Calculated properties

A tungsten–scandium defect pair (WHf–ScHf) in ordered Hf0.5Zr0.5O2 (space group Pc, monoclinic) (polar o-phase, (001) planes stacked Hf/Zr/Hf/Zr, q = 0, spin state S = 1/2, local symmetry ~C1) was studied in PBEsol on HSE06 geometries, where its net spin on all the Hf atoms equals 0.01 electrons, its net spin on all the O atoms equals 0.25 electrons, its net spin on all the Sc atoms equals 0.00 electrons, its net spin on all the W atoms equals 0.68 electrons and its net spin on all the Zr atoms equals 0.06 electrons.
Within optB88-vdW//rev-vdW-DF2, the reaction Ti(CH3)2Cp2* → Ti(CH3)Cp2* + CH3* on Si/Ti-terminated Ti5Si3(0001) (remark: the same calculation in rev-vdW-DF2 missed its lab check; the program warned about an electronic state) is found to have an activation barrier from the adsorbed reactant of 0.89 eV and an energy of the transition state relative to the gas-phase reactant of -0.93 eV.
Within r2SCAN, Ge impurity in the Σ5 (001) twist GB of fcc Cu (A = 0.64 nm² per solute) (remark: this method missed its lab check) is found to have a segregation energy from a substitutional site in bulk Cu (negative if bound) (most stable site) of -0.25 eV.
An O atom (neighbours Zn at 1.91 Å (which has 4 O), In at 2.06 Å (5 O), In at 2.16 Å (6 O)) in amorphous In-Ga-Zn oxide (In:Ga:Zn = 5:1:6) (defect-free, quenched sample 7, 1 eV broadening, energy scale calibrated to ZnO's measured peak) was studied in r2SCAN with a full core hole (remark: such values missed their lab check; a learned potential made the glass), where its onset of the O K-edge absorption (where the cross-section reaches 0.25 Mb) equals 531.57 eV, its centroid of the O K-edge absorption (over 528 to 548 eV) equals 538.10 eV, its peak energy of the O K-edge absorption (1st of 2 peaks) equals 534.0 eV and its peak energy of the O K-edge absorption (2nd of 2 peaks) equals 538.8 eV.
zinc blende ZnO with Na on 25% of the cation sites and In on 25% of the cation sites (stress-free, one quasi-random Zn24Na12In12O48 cell) was studied in LDA (remark: not checked against measurements; a structure has almost no gap, so the k-mesh may be too coarse), where its energy relative to the wurtzite phase equals 47.4 meV per formula unit.
A C atom (in a molecule with no bond to the surface; bonded to 2 H, C and Ru; one of 2 alike) of intact adsorbed (2,4-dimethylpentadienyl)(ethylcyclopentadienyl)ruthenium on non-crystalline Al2O3 carrying 7.2 OH per nm² of surface (adsorbate coverage of 0.90 per nm²) was studied in r2SCAN ΔSCF on r2SCAN+rVV10 geometries (remark: its lab check passed, but had no case like this; one small patch, and a learned potential made the glass; the surface is metastable, as it has a lower form), where its core-level C 1s binding energy (from the vacuum level of the adsorbate-free surface, calibrated to one measured line) equals 288.78 eV.
Within r2SCAN ΔSCF, an O atom (bonded to 3 Hf at 2.01 to 2.16 Å; 2.7 Å from the defect's centre; 4.1 Å into the monoclinic HfO2(010) from the electrode's outer plane) at H on O's site (2.0 Å into the monoclinic HfO2(010) from the electrode's outer plane) in a stack of TiN(001)/m-HfO2(010)/TiN(001) (+3.7 O/nm²) (remark: atoms' shifts narrowly missed their lab check; one small model of the interface) is found to have a core-level O 1s binding-energy shift (relative to the same atom without the defect) of 0.16 eV.
An O atom (neighbours Zn at 1.91 Å (which has 4 O), Zn at 2.04 Å (5 O), In at 2.11 Å (5 O), In at 2.24 Å (6 O)) in non-crystalline In–Ga–Zn oxide with [In]:[Ga]:[Zn] = 3:1:1 (quenched structure 8, no defects) was studied in r2SCAN ΔSCF (remark: not checked against measurements; a learned potential made the glass), where its core-level O 1s binding-energy shift (relative to its element's mean in the defect-free film) equals -0.32 eV.
HCl-mediated Sn–O bond scission in aqueous Sn(CH3)2(OH)-OSn(OH)2CH3 (a molecular model of a tin-oxo photoresist) (3 additional explicit water molecules, 1 M preassociated etchant, incoming ligand binds to the metal first) was studied in PBE0-D3(BJ)/SMD//B3LYP-D4 (remark: this method missed its lab check; no saddle was found, so a constrained structure stands in for it; includes the metal's uptake of water; the metal may hold too few waters; forms with a further bridge, which can be much lower, were left out), where its Gibbs energy of the second transition state relative to the separated reactants (Sn-O breaks, 25 °C) equals -29.4 kJ/mol.
Within harmonic transition-state theory on r2SCAN+rVV10//rev-vdW-DF2, the reaction HfCpNCl* → HfCpCl* + N* on Hf/N-terminated HfN(100) (remark: the same calculation in rev-vdW-DF2 missed its lab check on barriers) is found to have a log10 of the forward rate constant in s⁻¹ (200 °C) of -15.7, a log10 of the forward rate constant in s⁻¹ (300 °C) of -10.8, a log10 of the forward rate constant in s⁻¹ (400 °C) of -7.3 and a log10 of the backward rate constant in s⁻¹ (300 °C, per site at unit coverages) of 7.1.
Within r2SCAN + one-dimensional multiphonon theory with HSE06 coupling, a hydrogen–silicon defect pair (H_i–Si_Zn) in zinc oxide ZnO (N↑ − N↓ equivalent to 1 μB at q = +2 and 0 μB at q = +1) (remark: one charge is never the lowest (negative U); the pair isn't bound at some charges; such values missed their lab check badly, and real capture can be far faster) is found to have a direct multiphonon capture cross-section at 300 K (hole capture at charge +1) of 3.6e-20 cm².
The reaction Ni* + 2 HCl(g) + 2 NH3(g) → Ni vacancy holding 2 H + NiCl2(NH3)2(g) at a top Ni atom (originally bonded to 5 O) on NiO (100) surface, no adsorbates (surface area of 1.38 nm² per cell) was studied in RPBE//r2SCAN+rVV10 (remark: not checked against measurements; another spin state is close in energy), where its overall reaction energy per atom removed equals -1.92 eV.